{"formula": "initially clean wurtzite ZnO(10-10) surface after adsorption of 1.5 HBr molecules per nm²", "case": "1.34 nm² cell", "xc": "HSE06//r2SCAN+rVV10", "highest occupied level of the slab (relative to vacuum) [eV]": -6.96, "lowest unoccupied level of the slab (relative to vacuum) [eV]": -4.38}
{"formula": "β-Si3N4(0001) with OH and NH coverages of 6.0 and 6.0 nm⁻²", "case": "etch step (*N)SiF3 + H2O(g) → *NH + SiF3(OH)(g) (H2O breaking the last Si-N back bond; once the site has reacted with 2 HF), 1.50 nm² cell", "xc": "r2SCAN+rVV10", "remark": "one edge is a state of the slab's back; the surface is metastable, as it has a lower form", "highest occupied level of the slab (before the step, relative to vacuum) [eV]": -6.47, "lowest unoccupied level of the slab (before the step, relative to vacuum) [eV]": -1.86, "highest occupied level of the slab (after the step, with any gaseous product gone, relative to vacuum) [eV]": -6.17, "lowest unoccupied level of the slab (after the step, with any gaseous product gone, relative to vacuum) [eV]": -1.53}
{"formula": "α-cristobalite SiO2(101) with 4.9 single silanols per nm²", "case": "etch step (*O)3Si(OCH3) + HF(g) → (*O)2SiF(OCH3) + *OH (HF breaking the Si-O back bond), 1.63 nm² cell", "xc": "r2SCAN+rVV10", "highest occupied level of the slab (before the step, relative to vacuum) [eV]": -7.68, "lowest unoccupied level of the slab (before the step, relative to vacuum) [eV]": -1.42, "change in the cell's outward dipole (at the transition state, from the surface before the step) [e Å]": 0.07}
{"formula": "dimerized silicon (100)-(2×1) whose dimers each carry one hydrogen atom and one NH2 group, the latter always on the same side of the row", "case": "reaction N-H* + GaMe3 → N-GaMe2* + CH4 (first ligand exchange), 1.18 nm² cell", "xc": "r2SCAN+rVV10", "remark": "its k-points omit Γ, so the gap may be too wide", "highest occupied level of the slab (before the step, relative to vacuum) [eV]": -4.53, "lowest unoccupied level of the slab (before the step, relative to vacuum) [eV]": -3.01, "highest occupied level of the slab (after the step, with any gaseous product gone, relative to vacuum) [eV]": -4.77}